First-principles data

C on O's site near the interface of amorphous SiO2 on β-Ga2O3(-201), depth 3.2 Å in β-Ga$_2$O$_3$ (from interface 1) by HISS (remark: one site in one model; includes a wider rearrangement of the stack; an unsure charge correction; its depth differs with its charge; the same calculation in HSE06 missed its lab check) => transition level above valence band of β-Ga2O3 (+6/+4) 2.62 eV
interstitial O defect near the a-Al$_2$O$_3$/β-Ga$_2$O$_3$ interface with ($\bar{2}$01) orientation, 0.7 Å into the β-Ga2O3 from interface 1, bonded to 1 Al + 1 Ga + 1 O at charge +1, bonded to 3 Al at charge -2 by r²SCAN (remark: one site in one model; the same calculation in HSE06 missed its lab check) => transition level above valence band of β-Ga2O3 (+1/0) 0.49 eV